Computed values

We ran r2SCAN on Hf impurity in zirconium mononitride (Fm-3m, #225) (Δμ_i ≤ 0 and vacancy E_f ≥ 0 as the only bounds on the rich limits, no limits from other compounds) (remark: this method missed its lab check) and found that its equilibrium E_a for Zr-vacancy-assisted diffusion from the ground-state site, Zr-rich is 6.69 eV and its activation energy for Zr-vacancy-mediated diffusion at equilibrium under N-rich conditions, referenced to the most stable site is 4.47 eV.